Calculated properties

RbPO3 (Immm), (110) surface | DFT (r2SCAN) | surface energy σ: 0.09 J m-2
CuMgV2O6 (P-1) | r²SCAN+U | calculated E_g: 0.54 eV
NbCa₃O₆ (#4) | DFT (r2SCAN) | mass density: 3.86 g cm⁻³ | formation energy with respect to competing phases: 83 meV per atom | cohesive energy of the solid: 5.97 eV/atom
Mg10Mn9FeGe10O40 (R-3m) | r²SCAN+U | mass density: 4.84 g cm⁻³ | formation energy with respect to competing phases: 9 meV per atom